First-principles data

Q: What does optB88-vdW give for H(i)^{×} in monoclinic HgO in C2/c, #15 (36-atom supercell, Hg-rich conditions) (remark: doubtful: it includes the strain energy of another functional's geometry)?
A: The formation energy E_f is -0.1 eV.

Task: estimate the MACE-MPA-0 (machine-learned potential) result for Ca(Ba)^{×} in rhombohedral AlCuCaBa in R3m, #160 (28-atom simulation cell, with respect to the elemental phases).
Answer: formation energy E_f -0.1 eV

Q: What does optB88-vdW give for Nb(i)^{×} in monoclinic Nb2ZrSnS8 in P2/m, #10 (24-atom simulation cell, with respect to the elemental phases) (remark: doubtful: it includes the strain energy of another functional's geometry)?
A: The formation energy E_f is -1.4 eV.

Q: What does r2SCAN+rVV10 give for V(Mo)^{×} (site 1 of 2) in orthorhombic ReMo2TaSe8 in Pmm2, #25 (24-atom simulation cell, with respect to the elemental phases)?
A: The formation energy E_f is 4.2 eV.

Task: estimate the PBEsol result for Nb(Rh)^{×} (site 2 of 2) in tetragonal Rh6NbHf in P4/mmm, #123 (32-atom simulation cell, with respect to the elemental phases).
Answer: formation energy E_f 0.9 eV

Q: What does PET-OMAD-S (machine-learned potential) give for V(Te)^{×} (next to 2 Hg and 2 Mg) in orthorhombic Hg3MgSe2Te2 in Pmm2, #25 (32-atom simulation cell, with respect to the elemental phases)?
A: The formation energy E_f is 1.7 eV.

Q: What does HSE06+D3(BJ) give for a neutral Ti-on-Hf antisite in Hf2TiS2Se4 in P-3m1 (36-atom cell, from the pure elements) (remark: doubtful: it includes the strain energy of another functional's geometry)?
A: The formation energy E_f is 0.9 eV.

Task: estimate the PET-OMAD-S (machine-learned potential) result for Hf(Sc)^{×} in trigonal HfScN in P3m1, #156 (27-atom simulation cell, with respect to the elemental phases).
Answer: formation energy E_f 0.1 eV